TlPaS3 [R-3]
functional: r²SCAN+rVV10
second-order elastic constant C15: 2.5 GPa

Li3Pa2USe6 [C2/m]
functional: r2SCAN
V/N: 23.8 Å³ per atom